First-principles data

Q: What does MACE-MPA-0 (machine-learned potential) give for monoclinic CdZn [C2/m]?
A: The mixing enthalpy (reference states: Zn and Cd, both in space group P63/mmc) is 52.38 meV per atom.

Task: estimate the DFT-PBEsol result for ZnCd3 [Immm] (remark: doubtful: the cell and its end members may not have kept one structure).
Answer: mixing enthalpy (reference states: Zn and Cd, both in space group P63/mmc) 48.39 meV per atom